Simulation summary

Task: estimate the r2SCAN+rVV10 result for cubic CuI(110) grown on cubic Y2O3(110).
Answer: work per unit area to separate the interface into two free surfaces 0.545 J/m^2, closest atomic contact across the interface 1.84 Å and dipole potential step across the interface 1.21 eV